First-principles data

- short-circuited SrRuO<sub>3</sub>/PbTiO<sub>3</sub>/SrRuO<sub>3</sub> (001) capacitor with a tetragonal P4mm film and RuO<sub>2</sub>-terminated electrodes, t<sub>FE</sub> = 9 cation layers, PbO-terminated, cubic perovskite SrRuO<sub>3</sub> strained to the FE lattice, sharp interfaces, single domain: RPBE on r2SCAN+rVV10 geometries (remark: the same calculation in r2SCAN+rVV10 missed its lab check; the film is so thin that its interfaces distort its middle; a band edge may be pinned at the Fermi level; includes any change in the interface's bonding) n-type SBH difference between polarization states (away from minus toward the electrode) 0.57 eV
- short-circuited Mo(110)/Pca2_1-Hf<sub>0.5</sub>Zr<sub>0.5</sub>O<sub>2</sub>(001)/Mo(110) heterostructure, 8 cation planes thick, ordered alloy, bcc Mo strained to fit the film, abrupt single-domain model, polarization counted from cubic fluorite, with 1/2 O added for each outermost cation at its top interface, at the top electrode: LDA on r2SCAN+rVV10 geometries (remark: the same calculation in r2SCAN+rVV10 missed its lab check; includes any change in the interface's bonding) n-type SBH difference between polarization states (away from minus toward the electrode) -0.08 eV
- short-circuited W(110)/Pca2_1-Hf<sub>0.5</sub>Zr<sub>0.5</sub>O<sub>2</sub>(001)/W(110) heterostructure, 8 cation planes thick, ordered alloy, bcc W strained to fit the film, abrupt single-domain model, polarization counted from cubic fluorite, with Al in place of all the outermost cations and 1/2 O removed for each outermost cation at its top interface, at the bottom electrode: TASK on r2SCAN+rVV10 geometries (remark: the same calculation in r2SCAN+rVV10 missed its lab check; includes any change in the interface's bonding) n-type SBH difference between polarization states (away from minus toward the electrode) -0.44 eV
- a shorted capacitor of polar (Pca21) Hf0.5Zr0.5O2 (111) between Ru(0001) electrodes, 6 cation planes thick, ordered alloy, hcp Ru strained to fit the film, abrupt single-domain model, polarization counted from cubic fluorite, with Ta in place of all the outermost cations and 1/2 O added for each outermost cation at its top interface, at the top electrode: r2SCAN+rVV10 (remark: this method missed its lab check; includes any change in the interface's bonding) n-type SBH difference between polarization states (away from minus toward the electrode) -0.07 eV, change in electron Schottky barrier height on polarization reversal, scaled to a thick film (P away from minus toward the electrode) -0.06 eV, λ<sub>eff</sub> -0.009 Å